{"formula": "lanthanum sulfide chloride (LaSCl)", "sg": "P4/nmm, No. 129", "xc": "r2SCAN+D4", "magnetization M [μ_B/atom]": 0.00}
{"formula": "EuCl9", "sg": "R-3, No. 148", "xc": "r2SCAN+rVV10", "remark": "the magnetic order is undecided", "magnetization M [μ_B/atom]": 0.60}
{"formula": "RaHBr", "sg": "P-6m2", "xc": "DFT (r2SCAN)", "magnetization M [μ_B/atom]": 0.00}
{"formula": "beryllium (Be)", "sg": "Pm-3n, No. 223", "xc": "DFT (r2SCAN)", "magnetization M [μ_B/atom]": 0.00}
{"formula": "CsRb(BH4)2", "sg": "R-3m, No. 166", "xc": "DFT (r2SCAN)", "magnetization M [μ_B/atom]": 0.00}
{"formula": "LiGeON", "sg": "Pca21, No. 29", "xc": "PBE0", "magnetization M [μ_B/atom]": 0.00}
{"formula": "In4GeSiS4", "sg": "P-3m1, No. 164", "xc": "hybrid DFT (HSE06)", "magnetization M [μ_B/atom]": 0.00}
{"formula": "Li2Ce3P2O4", "sg": "I4/mmm, No. 139", "xc": "DFT (r2SCAN)", "magnetization M [μ_B/atom]": 0.00}
{"formula": "Cs2PtC2", "sg": "P-3m1, No. 164", "xc": "DFT (r2SCAN)", "magnetization M [μ_B/atom]": 0.00}
{"formula": "TlInO2", "sg": "R-3m, No. 166", "xc": "DFT (r2SCAN)", "magnetization M [μ_B/atom]": 0.00}
{"formula": "BaPd2Tl2", "sg": "I4/mmm, No. 139", "xc": "DFT (r2SCAN)", "magnetization M [μ_B/atom]": 0.00}
{"formula": "Mg3Pt", "sg": "I4/mcm", "xc": "DFT (r2SCAN)", "magnetization M [μ_B/atom]": 0.00}
{"formula": "Be7Al2S10", "sg": "C2, No. 5", "xc": "DFT (r2SCAN)", "magnetization M [μ_B/atom]": 0.00}
{"formula": "trilithium hexafluoroaluminate (Li3AlF6)", "sg": "R3, No. 146", "xc": "DFT (r2SCAN)", "magnetization M [μ_B/atom]": 0.00}
{"formula": "cubic double perovskite Cs2KInCl6", "xc": "r2SCAN+rVV10", "magnetization M [μ_B/atom]": 0.00}
{"formula": "KYI3", "sg": "P63/m, No. 176", "xc": "r2SCAN+rVV10", "magnetization M [μ_B/atom]": 0.00}
{"formula": "LiMgPdCu", "sg": "F-43m, No. 216", "xc": "DFT (r2SCAN)", "magnetization M [μ_B/atom]": 0.00}
{"formula": "CsSnVO4", "sg": "P63mc, No. 186", "xc": "r2SCAN+rVV10", "magnetization M [μ_B/atom]": 0.00}
{"formula": "CuMgAuO4", "sg": "Imma", "xc": "DFT (r2SCAN)", "magnetization M [μ_B/atom]": 0.00}
{"formula": "ScZrBeAl3", "sg": "R-3m, No. 166", "xc": "DFT (PBEsol)", "magnetization M [μ_B/atom]": 0.00}
{"formula": "AuInO2", "sg": "P63/mmc, No. 194", "xc": "DFT (r2SCAN)", "magnetization M [μ_B/atom]": 0.00}
{"formula": "La2WO6", "sg": "P212121, No. 19", "xc": "DFT (r2SCAN)", "magnetization M [μ_B/atom]": 0.00}
{"formula": "LiCa2Ga", "sg": "Fm-3m, No. 225", "xc": "DFT (PBEsol)", "magnetization M [μ_B/atom]": 0.00}
{"formula": "Mg3MoO6", "sg": "R3, No. 146", "xc": "r2SCAN+U", "magnetization M [μ_B/atom]": 0.00}